First-principles data

Calculations on Hf4CN2 (I4/mmm, no. 139) (fixed Nb4CN2 cell) with LAK yield a density of states within about 0.2 eV of the Fermi energy of 0.432 states/eV per atom.
Calculations on LiGaGe (P63mc, no. 186) (ε_biax = +1% in the (0001) plane) with PBE+D3(BJ) (remark: doubtful) yield a density of states within about 0.2 eV of the Fermi energy of 0.092 states/eV per atom.
Calculations on FeCuSi4 (R-3m) with r²SCAN yield a density of states within about 0.2 eV of the Fermi energy of 0.276 states/eV per atom.
Calculations on Na3ScAs2 (Cmmm, no. 65) (pressurized to 2 GPa) with r²SCAN yield a density of states within about 0.2 eV of the Fermi energy of 0.282 states/eV per atom.
With WC, we obtain for potarite (PdHg) (P4/mmm) (+4.5% biaxial strain in the (001) plane) a density of states within about 0.2 eV of the Fermi energy of 0.418 states/eV per atom, a mean carrier speed at the Fermi energy of 7.861 10⁵ m/s and an average in-plane stress (tensile positive) of 1.208 GPa.
Calculations on MnNiAl2 (P4/mmm, no. 123) with GGA-PBEsol yield a density of states within about 0.2 eV of the Fermi energy of 0.439 states/eV per atom, a mean carrier speed at the Fermi energy of 4.534 10⁵ m/s, a spin polarization near the Fermi level of -28.09 % and a maximum spin magnetic moment on a single atom of 1.988 Bohr magnetons.
Calculations on CrMnTe2 (P-3m1) with LDA yield a density of states within about 0.2 eV of the Fermi energy of 0.779 states/eV per atom, a mean carrier speed at the Fermi energy of 2.539 10⁵ m/s, a spin polarization near the Fermi level of -23.19 % and a maximum spin magnetic moment on a single atom of 3.442 Bohr magnetons.
With r²SCAN+rVV10, we obtain for Ti3Se2Te4 (P3m1) a density of states within about 0.2 eV of the Fermi energy of 0.374 states/eV per atom.
With WC, we obtain for Co2Ni5 (Immm, no. 71) a density of states within about 0.2 eV of the Fermi energy of 1.254 states/eV per atom, a spin polarization near the Fermi level of -74.56 % and a maximum spin magnetic moment on a single atom of 1.630 Bohr magnetons.
Calculations on KPtIn (F-43m, no. 216) with RPBE yield a density of states within about 0.2 eV of the Fermi energy of 0.465 states/eV per atom and a mean carrier speed at the Fermi energy of 4.492 10⁵ m/s.
With GGA-PBE, we obtain for alpha-Sn (+1.5% [111] uniaxial strain) a density of states within about 0.2 eV of the Fermi energy of 0.064 states/eV per atom.
Calculations on NiCu (I41/amd) with LDA (remark: doubtful) yield a density of states within about 0.2 eV of the Fermi energy of 1.141 states/eV per atom.
With LDA, we obtain for CdHgAsCl (P3m1, no. 156) a density of states within about 0.2 eV of the Fermi energy of 0.145 states/eV per atom.
Calculations on ZrMoN2 (P-6m2, no. 187) (ε_biax = +0.75% in the (0001) plane) with GGA-PBE yield a density of states within about 0.2 eV of the Fermi energy of 0.258 states/eV per atom, a strain energy per atom of 1.987 meV/atom and an average in-plane stress (tensile positive) of 4.042 GPa.
Calculations on CoCu3Sn4 (P3m1, no. 156) (fixed CoCu3In4 cell) with GGA-PBEsol yield a density of states within about 0.2 eV of the Fermi energy of 0.597 states/eV per atom, a spin polarization near the Fermi level of -26.85 % and a maximum spin magnetic moment on a single atom of 0.893 Bohr magnetons.
Calculations on Fe5Co3 (Im-3m) with revTPSS yield a density of states within about 0.2 eV of the Fermi energy of 0.322 states/eV per atom, a spin polarization near the Fermi level of -1.90 % and a maximum spin magnetic moment on a single atom of 2.735 Bohr magnetons.
With GGA-PBE, we obtain for PtPdGeSi (Pmn21, no. 31) a density of states within about 0.2 eV of the Fermi energy of 0.246 states/eV per atom.
With GGA-PBEsol, we obtain for Ni2ZnGe (Fm-3m) (at 1.5 GPa) a density of states within about 0.2 eV of the Fermi energy of 0.464 states/eV per atom and a mean carrier speed at the Fermi energy of 6.510 10⁵ m/s.
Calculations on CoSn (Pm-3m, no. 221) with r²SCAN yield a density of states within about 0.2 eV of the Fermi energy of 0.298 states/eV per atom, a mean carrier speed at the Fermi energy of 6.421 10⁵ m/s, a spin polarization near the Fermi level of 40.29 %, a G_Hill of 15.90 GPa, an E_VRH of 45.90 GPa and a C11 of 210.8 GPa.
With GGA-PBE, we obtain for an atomically thin sheet of ZrSnSe4 (uniaxial strain of +1.2% in the sheet plane, transverse to the shortest primitive vector) a density of states within about 0.2 eV of the Fermi energy of 0.192 states/eV per atom.
With GGA-PBEsol, we obtain for HfNbAlC (P-3m1, no. 164) (-1.5% [0001] uniaxial strain) a density of states within about 0.2 eV of the Fermi energy of 0.305 states/eV per atom, a strain energy per atom of 2.808 meV/atom and a stress along the uniaxial loading direction (positive for tension) of -3.699 GPa.
Calculations on TaNb2N3 (P-6m2, no. 187) (-1% [11-20] uniaxial strain) with GGA-PBEsol yield a density of states within about 0.2 eV of the Fermi energy of 0.088 states/eV per atom, a strain energy per atom of 1.847 meV/atom and a stress along the uniaxial loading direction (positive for tension) of -5.550 GPa.
Calculations on TiVS4 (P-3m1, no. 164) with SCAN yield a density of states within about 0.2 eV of the Fermi energy of 0.230 states/eV per atom, a spin polarization near the Fermi level of 41.05 % and a maximum spin magnetic moment on a single atom of 1.137 Bohr magnetons.
Calculations on alpha′-CoFe with WC yield a density of states within about 0.2 eV of the Fermi energy of 0.724 states/eV per atom, a mean carrier speed at the Fermi energy of 3.444 10⁵ m/s, a spin polarization near the Fermi level of -59.75 % and a maximum spin magnetic moment on a single atom of 2.790 Bohr magnetons. Experimentally, it has an ordered moment of 3 μB (B2, for Fe, ordered alloy, approximate value, polarised neutron diffraction).
Calculations on RhPd (P4/mmm, no. 123) (-3.6% strain along [110], no Poisson relaxation) with rVV10 yield a density of states within about 0.2 eV of the Fermi energy of 1.721 states/eV per atom and a mean carrier speed at the Fermi energy of 3.609 10⁵ m/s.
Calculations on LaIrGe (I41md, no. 109) with AM05 yield a density of states within about 0.2 eV of the Fermi energy of 0.538 states/eV per atom.
Calculations on IrAg (Cmmm, no. 65) (fixed CoAg cell) with GGA-PBEsol yield a density of states within about 0.2 eV of the Fermi energy of 0.987 states/eV per atom and a mean carrier speed at the Fermi energy of 4.173 10⁵ m/s.
With r²SCAN, we obtain for ordered Ta0.5Nb0.5As0.25P0.75 (C2, no. 5) (remark: doubtful) a density of states within about 0.2 eV of the Fermi energy of 0.092 states/eV per atom.
Calculations on MoSiC2 (P63mc) (+2% biaxial strain in the (0001) plane, other dimensions held) with GGA-PBEsol (remark: doubtful) yield a density of states within about 0.2 eV of the Fermi energy of 0.346 states/eV per atom.
With GGA-PBE, we obtain for Ti2W5 (Fmmm, no. 69) (+2% [100] uniaxial strain) a density of states within about 0.2 eV of the Fermi energy of 0.854 states/eV per atom.
With GGA-PBEsol, we obtain for L10 MnPd (P4/mmm, no. 123) (remark: not the ground state; doubtful) a density of states within about 0.2 eV of the Fermi energy of 0.444 states/eV per atom.
With r²SCAN, we obtain for NbMoCu6 (P-6m2, no. 187) (pressurized to 2 GPa) a density of states within about 0.2 eV of the Fermi energy of 0.832 states/eV per atom.